Computed values

compound  symmetry  system  method  DOS within ~0.4 eV of E_F [states/eV per atom]  pairwise interaction energy ΔE_int (positive = repulsive) [eV]
niobium aluminum boride (Nb7AlB6)  C2  pair arrangement: intermediate  DFT-PBEsol  0.261  -0.620